Relaxed structures from a DFT study of Ru substituting for Ni at the (111) twin boundary in MnP-type NiSi

They can include metastable forms and reference structures, such as a clean host or a free molecule. Learned potentials proposed many of the starting structures, and made any amorphous part.

A periodic cell (Ni119RuSi120), relaxed in r2SCAN with the first 42 atoms held:
240
Lattice="10.3848 6.2326 0 -7.9396 6.2326 0 0 0 25.4229" pbc="T T T"
Ni 0.103 1.314 0
Ni -0.793 5.013 0
Ni 5.316 5.013 0
Ni -1.729 7.547 0
Ni 4.38 7.547 0
Ni 3.484 11.246 0
Si -4.029 7.242 1.133
Si 2.079 7.241 1.133
Si 8.188 7.241 1.133
Ni 2.18 2.553 1.3
Si -0.035 3.245 1.3
Si -2.482 4.264 1.333
Si 3.626 4.264 1.333
Ni 0.349 8.785 1.3
Ni 6.457 8.785 1.3
Si -1.867 9.478 1.3
Si 4.241 9.478 1.3
Si 1.794 10.497 1.333
Ni -4.705 5.041 1.553
Ni 1.403 5.041 1.553
Ni 7.512 5.041 1.553
Si -6.441 6.582 1.653
Si -0.333 6.581 1.653
Si 5.776 6.581 1.653
Si -6.441 6.582 23.769
Si -0.333 6.581 23.769
Si 5.776 6.581 23.769
Ni -4.705 5.041 23.87
Ni 1.403 5.041 23.87
Ni 7.512 5.041 23.87
Ni 2.18 2.553 24.123
Si -0.035 3.245 24.123
Si -2.482 4.264 24.09
Si 3.626 4.264 24.09
Ni 0.349 8.785 24.123
Ni 6.457 8.785 24.123
Si -1.867 9.478 24.123
Si 4.241 9.478 24.123
Si 1.794 10.497 24.09
Si -4.029 7.242 24.29
Si 2.079 7.241 24.29
Si 8.188 7.241 24.29
Ni -2.554 6.247 2.486
Ni 3.554 6.247 2.486
Ni 9.663 6.247 2.485
Ni -1.698 2.527 2.757
Ni -3.528 8.76 2.757
Ni 2.58 8.759 2.756
Si 2.137 2.176 3.502
Si 0.307 8.409 3.503
Si 6.414 8.409 3.504
Ni 0.425 3.696 3.672
Ni -1.404 9.928 3.67
Ni 4.701 9.928 3.672
Si -4.289 5.479 3.81
Si 1.818 5.48 3.809
Si 7.926 5.483 3.809
Si -1.825 4.498 3.888
Si 4.284 4.499 3.888
Si 2.451 10.73 3.888
Ni -6.522 6.242 3.999
Ni -0.414 6.243 4.002
Ni 5.694 6.243 4.001
Si -0.305 1.534 4.247
Si -2.135 7.769 4.246
Si 3.973 7.768 4.248
Ni -4.391 7.479 4.989
Ni 1.717 7.478 4.99
Ni 7.824 7.481 4.994
Ni -3.541 3.738 5.245
Ni 2.567 3.74 5.24
Ni 0.734 9.973 5.244
Si 0.309 3.432 5.956
Si -1.525 9.666 5.957
Si 4.585 9.663 5.958
Ni -1.398 4.962 6.173
Ni 4.707 4.964 6.175
Ni 2.878 11.194 6.172
Si -6.112 6.726 6.313
Si -0.006 6.732 6.317
Si 6.102 6.727 6.319
Si -3.654 5.731 6.391
Si 2.453 5.73 6.394
Si 8.562 5.732 6.392
Ni -0.426 1.263 6.535
Ni -2.261 7.495 6.533
Ni 3.847 7.496 6.537
Si 3.973 2.795 6.75
Si -2.134 2.794 6.755
Si 2.137 9.024 6.752
Ni 1.716 2.486 7.462
Ni -0.123 8.723 7.473
Ni 5.99 8.715 7.47
Ni -5.374 4.979 7.715
Ni 0.731 4.979 7.717
Ni 6.842 4.98 7.717
Si -1.522 4.689 8.462
Si 4.58 4.689 8.463
Si 2.758 10.922 8.459
Ni -3.246 6.211 8.708
Ni 2.856 6.214 8.71
Ni 8.98 6.216 8.705
Si 0 1.734 8.819
Si 4.277 7.949 8.823
Si -1.838 7.956 8.82
Si -5.477 6.977 8.896
Si 0.628 6.981 8.898
Si 6.746 6.974 8.906
Ni -2.252 2.529 9.039
Ni 3.857 2.525 9.036
Ni 2.023 8.764 9.039
Si -3.964 4.045 9.206
Si 2.141 4.043 9.205
Si 0.313 10.286 9.206
Ni 5.98 3.694 9.947
Ni 4.152 9.929 9.942
Ni -0.122 3.707 9.954
Ni -7.209 6.218 10.221
Ni -1.106 6.213 10.222
Ni 5.016 6.209 10.222
Si -3.33 5.865 11.053
Si 2.78 5.897 11.059
Si 8.893 5.888 11.054
Ni -5.069 7.406 11.152
Ni 1.044 7.425 11.155
Ni 7.156 7.426 11.169
Si 0.659 1.968 11.378
Si 4.319 2.936 11.406
Si -1.787 2.987 11.411
Ni -4.013 3.663 11.409
Ni 2.088 3.682 11.42
Si -1.174 8.195 11.382
Si 4.914 8.187 11.386
Si 2.481 9.246 11.403
Ni 0.271 9.913 11.407
Si -5.744 5.207 11.576
Si 0.363 5.228 11.578
Si 6.509 5.225 11.566
Ni -1.03 1.221 12.711
Ni -1.932 4.912 12.71
Ru 4.236 4.947 12.711
Ni -2.856 7.413 12.712
Ni 3.196 7.516 12.711
Ni 2.354 11.174 12.71
Si -5.744 5.207 13.846
Si 0.362 5.228 13.844
Si 6.508 5.224 13.857
Si 0.66 1.966 14.044
Si 4.319 2.936 14.017
Si -1.788 2.987 14.011
Ni -4.014 3.662 14.014
Ni 2.087 3.682 14.003
Si -1.174 8.195 14.041
Si 4.915 8.185 14.036
Si 2.48 9.247 14.02
Ni 0.271 9.912 14.016
Ni -5.068 7.406 14.272
Ni 1.045 7.424 14.268
Ni 7.156 7.425 14.254
Si -3.329 5.864 14.368
Si 2.78 5.897 14.363
Si 8.894 5.888 14.367
Ni -7.209 6.218 15.203
Ni -1.106 6.213 15.202
Ni 5.016 6.209 15.202
Ni -0.122 3.706 15.468
Ni 5.981 3.693 15.476
Ni 4.152 9.928 15.48
Si -3.964 4.044 16.217
Si 2.141 4.043 16.217
Si 0.313 10.286 16.216
Ni -2.252 2.53 16.382
Ni 3.857 2.526 16.386
Ni 2.023 8.765 16.383
Si -5.477 6.977 16.527
Si 0.628 6.981 16.525
Si 6.746 6.974 16.516
Si -0.001 1.734 16.605
Si 4.277 7.948 16.601
Si -1.839 7.955 16.604
Ni -3.247 6.21 16.714
Ni 2.855 6.213 16.712
Ni 8.98 6.216 16.717
Si -1.522 4.688 16.96
Si 4.58 4.688 16.959
Si 2.759 10.922 16.964
Ni -5.373 4.979 17.708
Ni 0.731 4.979 17.706
Ni 6.842 4.981 17.706
Ni 1.716 2.485 17.962
Ni -0.123 8.722 17.95
Ni 5.99 8.714 17.953
Si -2.134 2.793 18.667
Si 3.973 2.794 18.673
Si 2.138 9.024 18.67
Ni -0.426 1.263 18.888
Ni -2.261 7.495 18.89
Ni 3.847 7.495 18.886
Si -3.654 5.731 19.031
Si 2.453 5.73 19.028
Si 8.563 5.732 19.03
Si -6.112 6.726 19.11
Si -0.007 6.731 19.106
Si 6.102 6.726 19.104
Ni -1.398 4.962 19.249
Ni 4.707 4.963 19.247
Ni 2.878 11.194 19.251
Si 0.309 3.432 19.468
Si -1.525 9.665 19.467
Si 4.585 9.663 19.465
Ni -3.54 3.738 20.178
Ni 2.567 3.74 20.183
Ni 0.734 9.973 20.178
Ni -4.391 7.479 20.434
Ni 1.717 7.477 20.432
Ni 7.823 7.48 20.428
Si -0.305 1.535 21.176
Si -2.135 7.769 21.177
Si 3.972 7.768 21.175
Ni -6.521 6.242 21.424
Ni -0.413 6.243 21.421
Ni 5.695 6.243 21.421
Si -1.825 4.498 21.534
Si 4.284 4.499 21.534
Si 2.451 10.73 21.535
Si -4.289 5.479 21.613
Si 1.818 5.48 21.614
Si 7.926 5.482 21.613
Ni 0.425 3.695 21.753
Ni -1.404 9.928 21.754
Ni 4.702 9.928 21.752
Si 2.136 2.176 21.921
Si 0.307 8.409 21.92
Si 6.414 8.409 21.919
Ni -1.698 2.527 22.665
Ni -3.529 8.76 22.666
Ni 2.579 8.759 22.667
Ni -2.554 6.247 22.936
Ni 3.554 6.247 22.937
Ni 9.662 6.246 22.937

A periodic cell (Ni119RuSi120), relaxed in r2SCAN with the first 42 atoms held:
240
Lattice="10.3848 6.2326 0 -7.9396 6.2326 0 0 0 25.4229" pbc="T T T"
Ni 0.103 1.314 0
Ni -0.793 5.013 0
Ni 5.316 5.013 0
Ni -1.729 7.547 0
Ni 4.38 7.547 0
Ni 3.484 11.246 0
Si -4.029 7.242 1.133
Si 2.079 7.241 1.133
Si 8.188 7.241 1.133
Ni 2.18 2.553 1.3
Si -0.035 3.245 1.3
Si -2.482 4.264 1.333
Si 3.626 4.264 1.333
Ni 0.349 8.785 1.3
Ni 6.457 8.785 1.3
Si -1.867 9.478 1.3
Si 4.241 9.478 1.3
Si 1.794 10.497 1.333
Ni -4.705 5.041 1.553
Ni 1.403 5.041 1.553
Ni 7.512 5.041 1.553
Si -6.441 6.582 1.653
Si -0.333 6.581 1.653
Si 5.776 6.581 1.653
Si -6.441 6.582 23.769
Si -0.333 6.581 23.769
Si 5.776 6.581 23.769
Ni -4.705 5.041 23.87
Ni 1.403 5.041 23.87
Ni 7.512 5.041 23.87
Ni 2.18 2.553 24.123
Si -0.035 3.245 24.123
Si -2.482 4.264 24.09
Si 3.626 4.264 24.09
Ni 0.349 8.785 24.123
Ni 6.457 8.785 24.123
Si -1.867 9.478 24.123
Si 4.241 9.478 24.123
Si 1.794 10.497 24.09
Si -4.029 7.242 24.29
Si 2.079 7.241 24.29
Si 8.188 7.241 24.29
Ni -2.554 6.248 2.486
Ni 3.552 6.247 2.485
Ni 9.662 6.248 2.487
Ni -1.699 2.53 2.758
Ni -3.529 8.761 2.755
Ni 2.579 8.761 2.758
Si 2.136 2.181 3.503
Si 0.303 8.412 3.503
Si 6.411 8.411 3.502
Ni 0.424 3.699 3.673
Ni -1.409 9.932 3.668
Ni 4.7 9.931 3.672
Si -4.292 5.485 3.81
Si 1.815 5.485 3.81
Si 7.925 5.482 3.808
Si -1.825 4.504 3.891
Si 4.278 4.498 3.889
Si 2.45 10.733 3.887
Ni -6.525 6.246 3.998
Ni -0.416 6.249 4.006
Ni 5.692 6.243 3.998
Si -0.305 1.539 4.248
Si -2.138 7.772 4.248
Si 3.97 7.769 4.248
Ni -4.394 7.485 4.99
Ni 1.712 7.482 4.994
Ni 7.823 7.481 4.986
Ni -3.544 3.743 5.238
Ni 2.558 3.746 5.246
Ni 0.732 9.975 5.239
Si 0.303 3.439 5.962
Si -1.526 9.671 5.953
Si 4.583 9.67 5.957
Ni -1.405 4.97 6.183
Ni 4.707 4.964 6.171
Ni 2.878 11.201 6.17
Si -6.119 6.739 6.313
Si -0.008 6.735 6.328
Si 6.098 6.732 6.31
Si -3.657 5.738 6.39
Si 2.446 5.735 6.397
Si 8.558 5.733 6.388
Ni -0.435 1.267 6.533
Ni -2.26 7.509 6.539
Ni 3.844 7.498 6.533
Si 2.138 9.031 6.749
Si -2.142 2.799 6.751
Si 3.962 2.795 6.753
Ni 1.706 2.492 7.474
Ni -0.122 8.733 7.466
Ni 5.985 8.721 7.461
Ni -5.378 4.987 7.72
Ni 0.729 4.981 7.725
Ni 6.84 4.989 7.714
Si -1.532 4.684 8.473
Si 4.578 4.701 8.455
Si 2.752 10.923 8.457
Ni -3.292 6.209 8.681
Ni 2.859 6.223 8.706
Ni 8.968 6.214 8.699
Si 0 1.711 8.822
Si -1.838 7.969 8.838
Si 4.271 7.964 8.818
Si -5.484 6.988 8.91
Si 0.629 6.988 8.916
Si 6.738 6.981 8.895
Ni -2.257 2.523 9.032
Ni 3.854 2.542 9.041
Ni 2.017 8.765 9.033
Si -3.979 4.034 9.204
Si 2.148 4.059 9.212
Si 0.31 10.285 9.207
Ni 5.981 3.738 9.939
Ni 4.137 9.93 9.949
Ni -0.109 3.654 9.956
Ni -7.217 6.201 10.223
Ni 5.011 6.219 10.215
Ru -1.126 6.202 10.307
Si 8.893 5.903 11.05
Si -3.38 5.857 11.063
Si 2.814 5.879 11.057
Ni -5.068 7.419 11.179
Ni 1.091 7.431 11.223
Ni 7.154 7.437 11.158
Si 0.66 1.956 11.379
Si -1.785 2.994 11.406
Si 4.336 2.981 11.406
Ni -4.021 3.664 11.413
Ni 2.137 3.659 11.414
Si 4.923 8.191 11.373
Si -1.162 8.268 11.398
Si 2.493 9.219 11.416
Ni 0.284 9.947 11.417
Si -5.753 5.207 11.579
Si 0.452 5.185 11.621
Si 6.484 5.244 11.575
Ni -1.032 1.214 12.714
Ni -1.949 4.888 12.733
Ni 4.197 4.91 12.72
Ni -2.845 7.436 12.7
Ni 3.249 7.442 12.72
Ni 2.349 11.144 12.712
Si -5.736 5.208 13.845
Si 6.486 5.204 13.842
Si 0.388 5.204 13.881
Si 0.661 1.951 14.046
Si -1.782 2.968 14.02
Si 4.332 2.966 14.002
Ni -3.999 3.669 14.006
Ni 2.119 3.656 14.026
Si 4.941 8.189 14.043
Si 2.494 9.21 14.016
Ni 0.276 9.892 14.01
Si -1.164 8.178 14.051
Ni -5.056 7.406 14.257
Ni 1.06 7.407 14.276
Ni 7.159 7.408 14.262
Si -3.321 5.873 14.368
Si 2.797 5.867 14.373
Si 8.895 5.869 14.364
Ni -7.209 6.2 15.2
Ni -1.098 6.201 15.212
Ni 5.015 6.204 15.2
Ni -0.12 3.684 15.485
Ni 5.987 3.687 15.466
Ni 4.159 9.926 15.472
Si -3.958 4.04 16.216
Si 2.151 4.047 16.223
Si 0.319 10.272 16.215
Ni -2.245 2.522 16.385
Ni 3.858 2.522 16.373
Ni 2.032 8.755 16.386
Si -5.472 6.97 16.518
Si 0.638 6.973 16.531
Si 6.746 6.972 16.523
Si 0.003 1.71 16.605
Si -1.83 7.953 16.605
Si 4.284 7.953 16.602
Ni -3.241 6.208 16.713
Ni 2.873 6.21 16.72
Ni 8.974 6.204 16.715
Si -1.519 4.68 16.967
Si 4.595 4.681 16.957
Si 2.761 10.914 16.962
Ni -5.369 4.974 17.704
Ni 0.738 4.974 17.711
Ni 6.847 4.972 17.703
Ni 1.716 2.479 17.953
Ni -0.113 8.714 17.958
Ni 5.998 8.713 17.957
Si -2.131 2.787 18.674
Si 3.974 2.786 18.665
Si 2.146 9.021 18.671
Ni -0.424 1.255 18.889
Ni -2.256 7.49 18.888
Ni 3.853 7.491 18.887
Si -3.649 5.725 19.029
Si 2.459 5.728 19.033
Si 8.567 5.724 19.03
Si -6.109 6.722 19.106
Si -0.001 6.723 19.11
Si 6.108 6.721 19.107
Ni 4.714 4.956 19.245
Ni -1.394 4.957 19.253
Ni 2.884 11.189 19.25
Si 0.312 3.425 19.468
Si -1.52 9.66 19.466
Si 4.591 9.659 19.466
Ni -3.537 3.735 20.183
Ni 2.571 3.735 20.178
Ni 0.74 9.967 20.181
Ni -4.388 7.474 20.431
Ni 1.72 7.475 20.434
Ni 7.828 7.473 20.433
Si -0.302 1.533 21.177
Si -2.133 7.766 21.176
Si 3.975 7.766 21.175
Ni -6.518 6.24 21.422
Ni -0.41 6.239 21.423
Ni 5.698 6.239 21.421
Si -1.822 4.497 21.537
Si 4.285 4.496 21.533
Si 2.455 10.729 21.536
Si -4.287 5.476 21.614
Si 1.821 5.476 21.614
Si 7.929 5.475 21.614
Ni 0.429 3.692 21.754
Ni -1.405 9.925 21.752
Ni 4.705 9.925 21.753
Si 2.141 2.173 21.919
Si 0.308 8.406 21.921
Si 6.416 8.405 21.92
Ni -1.696 2.525 22.666
Ni -3.528 8.758 22.665
Ni 2.581 8.758 22.666
Ni -2.554 6.246 22.936
Ni 3.555 6.245 22.936
Ni 9.663 6.246 22.936

A periodic cell (Ni119RuSi120), relaxed in r2SCAN with the first 42 atoms held:
240
Lattice="10.3848 6.2326 0 -7.9396 6.2326 0 0 0 25.4229" pbc="T T T"
Ni 0.103 1.314 0
Ni -0.793 5.013 0
Ni 5.316 5.013 0
Ni -1.729 7.547 0
Ni 4.38 7.547 0
Ni 3.484 11.246 0
Si -4.029 7.242 1.133
Si 2.079 7.241 1.133
Si 8.188 7.241 1.133
Ni 2.18 2.553 1.3
Si -0.035 3.245 1.3
Si -2.482 4.264 1.333
Si 3.626 4.264 1.333
Ni 0.349 8.785 1.3
Ni 6.457 8.785 1.3
Si -1.867 9.478 1.3
Si 4.241 9.478 1.3
Si 1.794 10.497 1.333
Ni -4.705 5.041 1.553
Ni 1.403 5.041 1.553
Ni 7.512 5.041 1.553
Si -6.441 6.582 1.653
Si -0.333 6.581 1.653
Si 5.776 6.581 1.653
Si -6.441 6.582 23.769
Si -0.333 6.581 23.769
Si 5.776 6.581 23.769
Ni -4.705 5.041 23.87
Ni 1.403 5.041 23.87
Ni 7.512 5.041 23.87
Ni 2.18 2.553 24.123
Si -0.035 3.245 24.123
Si -2.482 4.264 24.09
Si 3.626 4.264 24.09
Ni 0.349 8.785 24.123
Ni 6.457 8.785 24.123
Si -1.867 9.478 24.123
Si 4.241 9.478 24.123
Si 1.794 10.497 24.09
Si -4.029 7.242 24.29
Si 2.079 7.241 24.29
Si 8.188 7.241 24.29
Ni -2.553 6.249 2.481
Ni 3.553 6.246 2.487
Ni 9.662 6.248 2.485
Ni -1.698 2.527 2.754
Ni -3.529 8.759 2.756
Ni 2.581 8.761 2.756
Si 2.139 2.182 3.508
Si 0.302 8.41 3.499
Si 6.411 8.408 3.5
Ni 0.424 3.696 3.675
Ni -1.411 9.926 3.674
Ni 4.702 9.931 3.672
Si -4.292 5.488 3.806
Si 1.815 5.483 3.809
Si 7.926 5.475 3.806
Si -1.827 4.502 3.878
Si 4.278 4.496 3.89
Si 2.453 10.733 3.886
Ni -6.523 6.247 4.005
Ni -0.416 6.246 3.999
Ni 5.693 6.24 3.997
Si -0.306 1.537 4.244
Si 3.976 7.771 4.247
Si -2.142 7.766 4.25
Ni -4.396 7.481 4.996
Ni 1.722 7.487 4.978
Ni 7.823 7.473 4.981
Ni -3.545 3.742 5.229
Ni 0.738 9.968 5.237
Ni 2.56 3.746 5.252
Si 0.3 3.427 5.964
Si -1.522 9.661 5.96
Si 4.591 9.665 5.958
Ni -1.406 4.969 6.155
Ni 4.711 4.958 6.172
Ni 2.883 11.19 6.172
Si -6.117 6.74 6.333
Si 0.002 6.729 6.307
Si 6.108 6.721 6.312
Si -3.659 5.731 6.39
Si 2.466 5.746 6.38
Si 8.559 5.72 6.387
Ni -0.43 1.249 6.527
Ni -2.263 7.497 6.54
Ni 3.86 7.498 6.537
Si -2.136 2.791 6.726
Si 2.141 9.018 6.748
Si 3.957 2.788 6.758
Ni 1.694 2.494 7.508
Ni -0.118 8.714 7.466
Ni 6 8.718 7.465
Ni -5.373 4.977 7.72
Ni 0.762 5.006 7.675
Ni 6.842 4.973 7.72
Si -1.54 4.709 8.433
Si 4.591 4.688 8.46
Si 2.761 10.897 8.457
Ni -3.25 6.218 8.705
Ni 2.879 6.225 8.71
Ni 8.971 6.179 8.696
Si 0.003 1.643 8.825
Si -1.829 7.961 8.83
Si 4.289 7.96 8.825
Si -5.469 6.967 8.919
Si 0.634 6.961 8.906
Si 6.747 6.967 8.902
Ni -2.283 2.514 8.992
Ni 3.864 2.527 9.042
Ni 2.031 8.747 9.034
Si -3.964 4.046 9.212
Si 2.18 4.079 9.226
Si 0.316 10.262 9.208
Ru -0.093 3.688 9.926
Ni 5.988 3.707 9.95
Ni 4.157 9.922 9.954
Ni -7.202 6.155 10.234
Ni 5.022 6.209 10.219
Ni -1.109 6.257 10.248
Si -3.313 5.865 11.058
Si 2.807 5.895 11.065
Si 8.896 5.887 11.056
Ni -5.054 7.398 11.174
Ni 1.065 7.438 11.162
Ni 7.158 7.415 11.175
Si 0.667 1.926 11.387
Si -1.78 2.963 11.423
Si 4.335 2.965 11.405
Ni -3.992 3.661 11.42
Si -1.167 8.216 11.389
Si 4.939 8.188 11.377
Si 2.501 9.221 11.412
Ni 0.283 9.916 11.416
Ni 2.15 3.675 11.458
Si -5.714 5.198 11.586
Si 6.487 5.216 11.58
Si 0.405 5.258 11.598
Ni -1.031 1.191 12.737
Ni -1.929 4.917 12.73
Ni 4.182 4.903 12.71
Ni -2.851 7.441 12.716
Ni 3.253 7.451 12.721
Ni 2.349 11.141 12.716
Si 6.478 5.209 13.846
Si -5.735 5.215 13.85
Si 0.39 5.212 13.861
Si 0.669 1.966 14.033
Si -1.786 2.972 14.008
Si 4.33 2.977 14.014
Ni -4 3.674 14.019
Ni 2.123 3.669 14.047
Si 4.94 8.197 14.05
Si 2.492 9.214 14.018
Ni 0.274 9.899 14.016
Si -1.167 8.187 14.055
Ni -5.056 7.415 14.261
Ni 1.057 7.418 14.279
Ni 7.153 7.411 14.269
Si -3.32 5.877 14.372
Si 2.793 5.876 14.375
Si 8.887 5.865 14.38
Ni -7.212 6.215 15.195
Ni -1.096 6.207 15.206
Ni 5.01 6.211 15.204
Ni -0.127 3.695 15.474
Ni 5.986 3.694 15.476
Ni 4.153 9.932 15.476
Si -3.96 4.051 16.22
Si 2.147 4.056 16.235
Si 0.318 10.281 16.22
Ni -2.25 2.53 16.383
Ni 3.854 2.532 16.379
Ni 2.03 8.763 16.39
Si -5.476 6.978 16.52
Si 0.636 6.978 16.53
Si 6.745 6.976 16.527
Si 0 1.725 16.603
Si -1.833 7.957 16.606
Si 4.281 7.961 16.605
Ni -3.244 6.215 16.718
Ni 2.87 6.22 16.724
Ni 8.975 6.213 16.724
Si -1.518 4.688 16.965
Si 4.591 4.69 16.963
Si 2.76 10.923 16.964
Ni -5.372 4.98 17.707
Ni 0.734 4.981 17.714
Ni 6.845 4.978 17.709
Ni 1.715 2.484 17.96
Ni -0.116 8.719 17.959
Ni 5.996 8.718 17.957
Si -2.132 2.792 18.671
Si 3.974 2.792 18.669
Si 2.144 9.026 18.675
Ni -0.425 1.261 18.891
Ni -2.258 7.495 18.89
Ni 3.852 7.496 18.89
Si -3.65 5.729 19.032
Si 2.458 5.732 19.035
Si 8.566 5.729 19.034
Si -6.11 6.727 19.109
Si -0.004 6.73 19.112
Si 6.106 6.727 19.109
Ni -1.396 4.962 19.253
Ni 4.712 4.962 19.251
Ni 2.881 11.195 19.252
Si 0.31 3.429 19.469
Si -1.521 9.664 19.469
Si 4.589 9.664 19.468
Ni -3.538 3.739 20.182
Ni 2.57 3.739 20.182
Ni 0.738 9.972 20.183
Ni -4.389 7.478 20.432
Ni 1.719 7.479 20.436
Ni 7.827 7.478 20.433
Si -0.303 1.535 21.178
Si -2.134 7.768 21.177
Si 3.975 7.769 21.177
Ni -6.519 6.242 21.422
Ni -0.411 6.242 21.423
Ni 5.697 6.242 21.422
Si -1.823 4.498 21.537
Si 4.285 4.498 21.536
Si 2.454 10.731 21.537
Si -4.288 5.479 21.614
Si 1.82 5.479 21.616
Si 7.928 5.479 21.615
Ni 0.427 3.695 21.754
Ni -1.404 9.927 21.755
Ni 4.704 9.927 21.754
Si 2.139 2.175 21.921
Si 0.307 8.408 21.921
Si 6.416 8.408 21.921
Ni -1.696 2.527 22.667
Ni -3.528 8.76 22.666
Ni 2.581 8.759 22.667
Ni -2.554 6.247 22.937
Ni 3.555 6.247 22.938
Ni 9.663 6.247 22.938
